r2SCAN+U+rVV10 gives triclinic Mn<sub>3</sub>H<sub>13</sub>P<sub>7</sub>O<sub>17</sub> (P1, triclinic) a volume of 12.5 Å³/atom.